| formula | space group | system | functional | result |
|---|---|---|---|---|
| orthorhombic W₃Rh₅ | Amm2 | neutral rhodium-on-tungsten antisite (site 3 of 3), 32-atom supercell | r2SCAN | electronic density of states near the Fermi level (within about 0.4 eV) 0.742 states/eV per atom |
| Sr3ScRhO6 | R-3c | - | LDA | calculated largest energy gap near the Fermi level 2.179 eV; calculated gap between the highest occupied and lowest unoccupied levels 2.179 eV |
| trigonal Cs₂SrMnBr₆ | P-3m1 | neutral lithium interstitial, 30-atom supercell | r2SCAN | maximum host-atom displacement 1.428 angstrom |
| tetragonal MgSO₄ | I-4 | - | PBEsol | median photon energy of the optical transitions 12.34 eV |